Computed values

compound, symmetry, case, method, remark, result
(2×1)-reconstructed Si(100) surface with each dimer atom capped by a single H, -, "band of the wag of CH2 bonded to two C (one mode per cell) at the reacting site after the step Si-H* + Si(nPr)Cl3 → Si-Si(nPr)Cl2* + HCl, 1.2 nm² cell", DFT-PBEsol, the product may have lower forms, ω_harm 1297 cm^-1
"amorphous mixed oxide of indium, gallium and zinc in the atomic proportions 10:1:1", -, "O atom (bonded to 4 In; 2.90 Å from the defect) at an O vacancy holding one H (charge +1; as H on metal; the missing O was bonded to 4 In; nearest metals In at 2.2 Å, In at 2.2 Å, In at 2.3 Å, In at 2.3 Å and In at 3.4 Å)", HSE06 on r2SCAN geometries, such values missed their lab check; a learned potential made the glass, ¹⁷O quadrupole coupling C_Q (eQV_zz/h) 2.02 MHz
Ru-for-Ni substitution at the (110) twin interface in MnP-type NiSi, -, one solute atom per 0.68 nm², DFT (r2SCAN), not checked against measurements; the fracture surfaces are metastable, "Rice-Wang change in cleavage work per impurity atom (negative when embrittling), impurity at its minimum-energy site on either cleaved surface 0.20 eV; change in work of separation per area, solute in the most favourable surface site on either side of the fracture 0.05 J m-2; segregation energy at the free surface for the solute in its preferred site on either fracture surface, zero at a substitutional site in bulk NiSi (negative = segregates) 0.07 eV"
reaction LaCl₃(NH₃)⁺(g) → LaCl₃(g) + NH₃⁺(g), -, -, ωB97M-V//ωB97X-D3(BJ), not checked against measurements, ΔE_diss(0 K) 1.59 eV
IGZO, "P2/m, monoclinic", "native O interstitial adjacent to Al at the Ga position, with its cations ordered, in its lowest form at each charge", DD-r2SCAN, not checked against measurements, "V_rel (q = +1, E_F = VBM) 9.9 Å^3; Ω_rel for q = +1 with E_F at the conduction-band minimum 13.6 Å^3"
a-SiO₂ functionalized with OH at 4.1 groups/nm², -, "C atom (in a molecule with no bond to the surface; bonded to O and 2 C) of intact adsorbed acetone, coverage 0.69 per nm²", r2SCAN ΔSCF on r2SCAN+rVV10 geometries, "not checked against measurements; one small patch, and a learned potential made the glass; the surface is metastable, as it has a lower form; at best metastable, as a reacted form is lower", initial-state part of the C 1s shift (relative to C bonded to O and 2 C in gaseous acetone) 1.47 eV
monoclinic zirconia, "P2₁/c, monoclinic", "Cu at the Zr position, charge 0, spin 1/2, about C1 symmetry, nucleus: Cu with 4 O at 1.81 to 1.89 Å, part of the defect, 3.07 Å from the atom with the most spin", r2SCAN on HSE06 geometries, transition-metal guests' couplings missed their lab check, isotropic hyperfine coupling constant a_iso for ⁶³Cu -3.35 MHz; b(⁶³Cu) in A∥ = a + 2b 2.26 MHz
monoclinic hafnium oxide, -, "vacant O site, in its lowest form at each charge", DD-r2SCAN, not checked against measurements, "lowest principal value of the elastic dipole tensor for q = +2, E_F = E_VBM (positive = expansive) -6.0 eV; elastic dipole P_mid (intermediate eigenvalue, positive for outward expansion of the crystal), charge +2, E_F = VBM 1.9 eV; P_max(q = +2, E_F = E_VBM), largest eigenvalue of the elastic dipole tensor (positive = expansion) 5.2 eV"
titanium nitride, "Fm3̄m, cubic", Ag hopping between interstitial positions, HSE06 on r2SCAN geometries, not checked against measurements; a hybrid on so coarse a k-mesh is unreliable in a metal, 3D migration barrier 0.63 eV
otherwise H-covered 3C-SiC(001)-2×1, -, "band of the Si-H stretch of SiH bonded to two C and Si (one mode per cell) at the reacting site after the step C2H2(g) → C2H2* (at the two atoms of one dimer (bare Si and bare Si)), 1.5 nm² cell", r2SCAN+rVV10, the product may have lower forms, mean length of the bonds involved in the stretch 1.492 Å; longitudinal Cartesian force constant between the bonded atoms 15.7 eV/Å²
carbon at the Σ5 (210)[001] symmetric tilt grain boundary in bcc molybdenum, -, one solute atom per 0.89 nm², DFT (r2SCAN), not checked against measurements, "energy to move an interstitial solute from bulk Mo to the free surface, solute as found on cleavage (negative if bound) -2.21 eV"
β-Si₃N₄(0001) surface with 6.0 OH/nm² and 6.0 NH/nm², -, "ordered monolayer of the silanetriol C8H20O3Si (O-H* + R-Si(OH)3 → O-Si(OH)2R* + H2O, R = octyl)", optB88-vdW on rev-vdW-DF2 geometries, "not checked against measurements; the silanes aren't cross-linked; a small difference, which magnifies errors", "incremental reaction energy per added molecule (2.00 → 4.00 nm⁻², negative if exothermic) -1.1 eV"
bulk crystalline ZnO, P63mc, "etch reaction ZnO(s) + 2 HCl(g) + DME(g) → ZnCl2(DME)(g) + H2O(g) (DME = 1,2-dimethoxyethane)", r2SCAN+rVV10, -, net reaction energy per atom removed -1.08 eV
gas-phase reaction WF6 + cyclo[NHSiH2NHSiH2] → W(cyclo[NSiH2NHSiH2])F5 + HF, -, second reactant: a molecular model of a silazane ring of two Si; surface modeled: silicon nitride, ωB97X-D3(BJ), a structure keeps a stray imaginary mode, R_H–N (reacting bond in reactant 2) 1.00 Å; Mayer's bond order for the reacting hydrogen-nitrogen bond in the second-listed reactant 0.96
Al₀.₂₅Ga₀.₇₅N/Si₃N₄ heterostructure formed on the polar surfaces of Al₀.₂₅Ga₀.₇₅N, -, N atom (bonded to 2 Si at 1.64 to 1.65 Å with an angle of 137°; 3.0 Å from the defect's centre; 3.7 Å into the amorphous Si3N4 from the interface at the N face (000-1) of Al0.25Ga0.75N) at an N vacancy (charge -1; 1.8 Å into the amorphous Si3N4 from the interface at the N face (000-1) of Al0.25Ga0.75N) in a stack, PBEsol ΔSCF on HSE06 geometries, atoms' shifts narrowly missed their lab check; one small model of the interface, N 1s core-level shift (CLS) referenced to the same atom in the defect-free cell -2.25 eV; initial-state term of ΔE_B(N 1s) relative to the same atom in the defect-free model -2.34 eV; final-state contribution to the N 1s core-level shift relative to the same atom without the defect 0.09 eV
amorphous indium gallium oxide with an atomic In:Ga ratio of 1:1, -, "Ga atom (bonded to 4 O; 3.54 Å from the defect) at interstitial H (charge +1; as a hydroxyl; nearest metals Ga at 2.4 Å, In at 2.6 Å, Ga at 2.9 Å, In at 3.0 Å and In at 3.2 Å)", DFT (r2SCAN), "not checked against measurements; a learned potential made the glass; without the cell's charged background, about 0.2 eV higher per unit of positive charge; with the core hole its sign may differ", initial-state contribution to the Ga 1s binding energy shift from the average over Ga atoms in the defect-free film -0.15 eV; defect-induced initial-state shift in the Ga 1s binding energy of the same atom 0.06 eV
wurtzite GaN(0001) capacitor with short-circuited W(110) electrodes, -, "8 cation planes thick, bcc W strained to fit the film, single domain", r2SCAN+rVV10, "this method missed its lab check; an interface reacted; a band edge is near the Fermi level in r2SCAN+rVV10, so carriers may spill into the film; includes any change in the interface's bonding", "Φ_n(P away from electrode) − Φ_n(P toward electrode) -1.07 eV; change in electron Schottky barrier height on polarization reversal, scaled to a thick film (P away from minus toward the electrode) -1.02 eV; eff. screening length -0.034 Å"
bare (100) face of MgO, -, "C atom (bonded to 3 H and C; one of 2 alike) of intact adsorbed ZnEt2, coverage 0.71 per nm²", HSE06 ΔSCF on r2SCAN+rVV10 geometries, "its lab check passed, but had no case like this", C 1s core-electron binding energy (CEBE) from the adsorbate-free substrate's vacuum level on a scale anchored to one measured line 289.03 eV
cobalt disilicide, "Fm3̄m, cubic", B at the Co position, PBEsol + defect scattering theory, not checked against measurements, residual resistivity per atomic percent in the dilute limit 8.55 μΩ cm per at.%
"Ru (0001), bare", -, "(2,4-dimethylpentadienyl)(ethylcyclopentadienyl)ruthenium adsorbed on a full inhibitor layer of butanal (bound by butanal → C4H7O* + ½ H2; 3.8 per nm²), 1.57 nm² cell", r2SCAN+rVV10, -, smallest adsorbate–inhibitor H–H separation 2.14 Å; h(Ru) of the precursor above the uppermost heavy atom of the unperturbed layer 2.3 Å; sum of the Bader net atomic charges over the adsorbed molecule 0.01 e
appearance of Cl⁺ from gaseous SiHClBr₂ under electron impact (co-products: SiHBr₂ + 2 e⁻), -, -, PBE0-D3(BJ)//ωB97X-D3(BJ), not checked against measurements, thermochemical threshold at 0 K 17.48 eV
an O vacancy near the interface of Si4O5N2 on Si(001), -, "4.7 Å into the amorphous Si4O5N2 from interface 1, total charge 0, reaction: among the atoms of Si-Si + a free H atom, a step that forms Si-H", r2SCAN+rVV10, "one path at one site in one model; a more direct path may be much lower; the start was held apart, and is no minimum; a doubtful saddle; no saddle lies above both ends; more than one step, with one saddle converged; not checked against measurements", E_a (forward) 0.00 eV
Ga substituting for S in free-standing monolayer GaS, -, -, hybrid DFT (HSE06), the same atoms are lower as another defect; such values missed their lab check, transition level ε(+/0) measured from the VBM 0.83 eV; transition level ε(+/0) measured down from the CBM 2.41 eV; position of the +1/0 defect transition level relative to E_vac -5.95 eV
intermediate in the aqueous cleavage of the Si-N bond of Si(NH2)2F-NHSiH3 (a cluster model of silicon nitride) by F⁻, -, "1 further explicit water, etchant at 1 mol/L, associative path; at this point: adduct", ωB97M-V/SMD//B3LYP-D4, -, Si–N(leaving group) Wiberg bond index 0.70; charge of the central Si in Knizia's intrinsic atomic orbital scheme 1.83 e; q_IAO(leaving N) -1.19 e